First-principles data

DFT (PBEsol) gives CdZnSeTe (space group P3m1) (+1.6% uniaxial strain along [11-20]) an a of 4.257 angstrom, a c of 7.110 angstrom, a calculated density of 5.654 g/cm3, a nearest-neighbor distance averaged over all atoms of 2.583 angstrom, a smallest first-neighbour distance of zinc of 2.541 angstrom and a d_max from Zn to its first coordination shell of 2.628 angstrom.